Calculations on antiperovskite La₃InN in Pm3̄m with PET-OMat-S (machine-learned potential) (remark: without LO-TO splitting) yield a highest zone-center phonon of 286 cm⁻¹.